Ag$_{3}$Au$_{5}$Ti$_{4}$ [Imm2, #44] / AM05 (remark: doubtful: it includes the strain energy of another functional's geometry) / ΔE$_{mix}$ vs. P4/nmm TiAg$_{2}$ and P4/nmm TiAu$_{2}$: -3.810 meV per atom